Task: estimate the PBEsol result for Mn diffusion along the Σ9 (111)/(-1-15)[1-10] asymmetric tilt grain boundary in fcc Cu (remark: the same calculation in r2SCAN missed its lab check; metastable, as the host can rebuild around the defect; may depend on the cell's width).
Answer: Mn interstitial(cy) migration barrier along [1$\bar{1}$0] 0.90 eV and Mn interstitial(cy) migration barrier along [11$\bar{2}$] 2.04 eV